Computed values

Cs2PbH4 (I4/mmm) was studied in PBEsol+SOC (remark: doubtful: the gap is so narrow that the bands may be crossed or inverted), where its theoretical bandgap equals 0.13 eV.
Within HSEsol, LiAgAl₂Te₄ (No. 82) is found to have a theoretical bandgap of 2.76 eV.
CsRbSn₂O₃ (No. 166) (-0.8% biaxial strain in the (10-10) plane) was studied in HSE06, where its theoretical bandgap equals 1.79 eV.
Within HSE06, ScNi4Cd (F-43m) (on the lattice of ScNi4Zn) is found to have a theoretical bandgap of 0.00 eV.